Computed values

Task: estimate the r2SCAN result for K3ReClF6 in P4/mbm.
Answer: electrons per atom (filled shells, F 2p) 5.6 and band centre from the valence band top (filled shells, F 2p) -5.01 eV

Task: estimate the r2SCAN result for PuGa6 in P4/nbm.
Answer: electrons per atom (filled shells, Pu 6d) 2.4, band centre from the Fermi level (filled shells, Pu 6d) -3.20 eV, electrons per atom (filled shells, Pu 5f) 5.5, band centre from the Fermi level (filled shells, Pu 5f) -0.69 eV, electrons per atom (filled shells, Ga 4s) 1.0 and band centre from the Fermi level (filled shells, Ga 4s) -6.44 eV

Q: What does r2SCAN give for Zn₅Ga₄Al₂ in #12?
A: The electrons per atom (filled shells, Al 3p) is 2.5 and the band centre from the Fermi level (filled shells, Al 3p) is -4.55 eV.

Task: estimate the r2SCAN+rVV10 result for Sr₂InSe₄ in #2.
Answer: electrons per atom (filled shells, In 5s) 1.0, band centre from the valence band top (filled shells, In 5s) -6.20 eV, electrons per atom (filled shells, In 5p) 1.7, electrons per atom (filled shells, Se 4p) 4.9 and band centre from the valence band top (filled shells, Se 4p) -1.95 eV

Task: estimate the r2SCAN result for SrRhAl₅ in #123.
Answer: electrons per atom (filled shells, Rh 4d) 8.5, band centre from the Fermi level (filled shells, Rh 4d) -3.21 eV, electrons per atom (filled shells, Al 3p) 2.1 and band centre from the Fermi level (filled shells, Al 3p) -2.82 eV

Task: estimate the r2SCAN result for ScRhIrZn in F-43m.
Answer: electrons per atom (filled shells, Sc 3d) 1.9, band centre from the Fermi level (filled shells, Sc 3d) -2.53 eV, electrons per atom (filled shells, Rh 4d) 8.5, band centre from the Fermi level (filled shells, Rh 4d) -2.17 eV, electrons per atom (filled shells, Ir 5d) 8.3 and band centre from the Fermi level (filled shells, Ir 5d) -2.26 eV

Q: What does r2SCAN give for Sc₂HfTi₃N₆ in #12?
A: The electrons per atom (filled shells, N 2p) is 4.2 and the band centre from the Fermi level (filled shells, N 2p) is -5.04 eV.

Task: estimate the r2SCAN result for Sc₁₀Sn₄N₃ in #139.
Answer: electrons per atom (filled shells, N 2p) 4.2 and band centre from the Fermi level (filled shells, N 2p) -4.74 eV